Al2GeTe in I-42d, #122 / optPBE-vdW / lowest ω_opt(Γ) (< 0 if imaginary) 71.89 1/cm